Calculated properties

According to HSE, CsCl-type MoAl (remark: without LO-TO splitting) has an ω_max(Γ) of 330 1/cm.